crystal	system	method	remark	E$_{vac}$ − E$_{VBM}$ averaged over both surfaces [eV]	electron affinity χ (two-surface average) [eV]	computed electronic band gap (counting any surface states) [eV]
free-standing (111) slab of monoclinic (P21/c) HfO$_{2}$ with 3 cation layers	bare	HSE06 on r²SCAN+rVV10 geometries	not checked against measurements; the k-mesh can miss a band edge	7.81	2.18	5.64
a free-standing (001) film of 6 cation layers cut from monoclinic (P21/c) Hf0.5Zr0.5O2	Hf and Zr in alternate planes, with 2 × (O replaced by 2 F) on each face per 27 Å² cell	r²SCAN+rVV10	not checked against measurements; the k-mesh can miss a band edge	9.51	5.09	4.42